DFT results

When testibiopalladite (PdSbTe) (r2SCAN structure) is calculated with LAK + Boltzmann transport with a constant mean free path (remark: the same calculation in r2SCAN missed its lab check; the mean Hall coefficient's sign depends on the scattering that is assumed), the ordinary weak-field Hall coefficient at 295 K (negative if electron-like) is 1.06 ×10⁻¹⁰ m³/C.